orthorhombic Sm3Os in Pnma, (100) slab, terminated by 2 Sm over Os / r²SCAN / tensile surface stress averaged over directions: 1.3 N/m
orthorhombic Zr3SiC in Cmcm, Si_Zr–Zr_Si double antisite, charge: 0 / r²SCAN / energy to exchange two nearby atoms: 5.01 eV
YCuTeS in P21/c, Cu vacancy, in the growth that favours it most / r2SCAN with HSE06 band edges / formation energy with Fermi level in mid gap: 0.09 eV
trigonal Ra2SrSe3 in P-3m1, substitutional N impurity at the Se site, 1b (0 0 0.5), allowed μi giving the lowest defect E_form / r2SCAN+rVV10 with HSE06 band edges / formation energy with Fermi level in mid gap: 1.74 eV
orthorhombic SrIr2B2 in Fddd, (010) slab, terminated by B over SrIr2 / r²SCAN / tensile surface stress averaged over directions: 2.5 N/m
tetragonal manganese disilicide in P4/mmm, (100) slab, terminated by a half layer of Si over Mn / r²SCAN / tensile surface stress averaged over directions: -1.3 N/m
Ga7AlAs8 in F-43m, Si on Ga's site, site 4a at 0 0 0, in the growth that favours it most / r2SCAN with HSE06 band edges (remark: further charges may be stable) / formation energy with Fermi level at valence band top (charge +1): -0.37 eV / formation energy with Fermi level at valence band top (charge 0): 1.08 eV / formation energy with Fermi level at valence band top (charge -1): 3.28 eV
MgZnS2 in Pmc21, Fe on Mg's site / r2SCAN with HSE06 band edges / emission width at 300 K (electron capture at charge +1): 0.34 eV
monoclinic NaCaSiO3(OH) in P2_1, substitutional N impurity at the O site, 2a site at x = 0.29, y = 0.69, z = 0.29, growth conditions giving the lowest defect formation energy / r2SCAN with HSE06 band edges / formation energy with Fermi level in mid gap: 3.21 eV
trigonal Ba2(BO3)Br in P-3m1, Ba monovacancy, Wyckoff 2d, x = 1/3, y = 2/3, z = 0.07 / r2SCAN with HSE06 band edges (remark: further charges may be stable) / transition level above valence band (-1/-2): 1.49 eV / transition level below conduction band (-1/-2): 3.39 eV
As2Te2S in R-3m, (10-14) surface, ending in As over Te / r2SCAN+rVV10 / surface energy: 0.3 J/m²
Mg2CdSe3 in Cc, interstitial H / DD-RSH-CAM / transition level above valence band (+1/-1): 2.45 eV / transition level below conduction band (+1/-1): 1.22 eV
1T-HfSe2 in P-3m1, Se vacancy / r2SCAN+rVV10 with HSE06 band edges (remark: further charges may be stable) / transition level above valence band (+2/+1): 1.11 eV / transition level below conduction band (+2/+1): 0.05 eV / transition level above valence band (+1/0): 1.14 eV / transition level below conduction band (+1/0): 0.01 eV
orthorhombic LaPd in Cmcm, (110) slab, terminated by La over Pd / r²SCAN / outer atoms move out from slab middle (La): -0.16 Å
Ca4FeN4 in Ibca, (011) surface, ending in N over half a plane of N, Ca, Fe, Ca, Ca, 2 N, 2 Ca and N, from the bulk band edges / HSE / electron affinity: 1.8 eV
anorpiment (diarsenic trisulfide) in P-1, substitutional P impurity at the S site, site multiplicity 2, Wyckoff letter i, coordinates 0.31, 0.78, 0.62 / HSE / transition level above valence band (+1/0): 1.06 eV / transition level below conduction band (+1/0): 1.58 eV / transition level above valence band (0/-1): 1.23 eV / transition level below conduction band (0/-1): 1.40 eV